First-principles data

Task: estimate the PET-OMAD-S (machine-learned potential) result for In2NP in P3m1 (remark: without LO-TO splitting).
Answer: ω<sub>max</sub>(Γ) 480 cm-1

Q: What does DFT (r2SCAN) give for tetragonal CsF<sub>6</sub>Rb<sub>2</sub>Sc in I4/m, tetragonal?
A: The ΔH<sub>f</sub> is -3.53 eV per atom.

Q: What does DFT (PBE) give for tetragonal Al<sub>3</sub>La<sub>2</sub>O<sub>9</sub>Y in P4/mmm, tetragonal (biaxially strained by +1.5% in the (001) plane, cell otherwise fixed)?
A: The m<sub>e</sub>* is 0.57 mₑ.

Task: estimate the SevenNet-0 (machine-learned potential) result for monoclinic GaInPSb in Pm, monoclinic (+0.75% (001) biaxial strain).
Answer: volume per atom 28.3 Å³/atom

Q: What does DFT (LDA) give for rhombohedral FePSe<sub>3</sub> in R-3, rhombohedral (under 6 GPa) (remark: doubtful)?
A: The average DOS within approximately ±0.2 eV of the Fermi level is 0.488 states/eV per atom.

Task: estimate the DFT (r2SCAN) result for rhombohedral AlGaO<sub>6</sub>Sc<sub>2</sub> in R3, rhombohedral.
Answer: ΔH<sub>f</sub> -3.25 eV per atom

Task: estimate the DFT (PBE) result for hexagonal Co<sub>3</sub>GeSi<sub>2</sub>Ti<sub>3</sub> in P-6, hexagonal.
Answer: lattice parameter along the a axis 6.094 angstrom, c 3.699 angstrom, calculated density 6.269 g/cm^3 and mean nearest-neighbour (NN) spacing 2.421 angstrom

Task: estimate the DFT (PBE) result for Mg3Zn5O8 in Amm2.
Answer: calculated density 4.257 g/cm^3, mean nearest-neighbour (NN) spacing 1.969 angstrom, lattice parameter along the a axis 6.588 angstrom, unit cell dimension b 7.910 angstrom and c 7.903 angstrom

Q: What does SevenNet-l3i5 (machine-learned potential) give for tetragonal Al<sub>2</sub>CoRu in P4/mmm, tetragonal (-2.4% (001) biaxial strain) (remark: without LO-TO splitting)?
A: The ω<sub>max</sub>(Γ) is 333 cm-1.

Q: What does SCAN give for SnO2 in P3221?
A: The computed VBM–CBM gap is 2.30 eV.
Experiment gives SnO2 (tetragonal, P42/mnm) a band gap of 3.6 eV.

Q: What does GFN1-xTB (tight binding) give for Ga3AlN4 in P3m1 (+0.5% biaxial strain in the (10-10) plane)?
A: The volume per atom is 12.9 Å³/atom.

Task: estimate the DFT (r2SCAN) result for cubic RuSi<sub>2</sub> in Fm-3m, cubic (at the lattice parameters of NiSi<sub>2</sub>).
Answer: total DOS at the Fermi energy 0.658 states/eV per atom and average electron speed at the Fermi level 6.043 10⁵ m/s

Q: What does HSE06@PBE give for a free-standing 2D crystal of BrIPb (remark: doubtful)?
A: The electron affinity χ is 3.77 eV.

Task: estimate the rev-vdW-DF2 result for rhombohedral CGe<sub>4</sub>Si<sub>3</sub>Sn<sub>2</sub> in R3m, rhombohedral (remark: doubtful: it includes the strain energy of another functional's geometry).
Answer: ΔH<sub>f</sub> 0.40 eV per atom

Q: What does DFT (PBEsol) give for La2ScIn9 in P-3m1 (+1% biaxial strain in the (0001) plane)?
A: The volume per atom is 25.1 Å³/atom.

Task: estimate the MACE-MPA-0 (machine-learned potential) result for rhombohedral ordered AlP<sub>0.5</sub>As<sub>0.5</sub> in R3m, rhombohedral.
Answer: elastic constant C<sub>44</sub> 34.74 GPa, VRH Poisson's ratio 0.312, Vickers hardness predicted by an empirical model 5.891 GPa, aggregate compressional wave velocity V<sub>P</sub> 6.874 km/s, S-wave velocity of the polycrystalline material 3.591 km/s and Debye temperature from elastic constants 427.3 K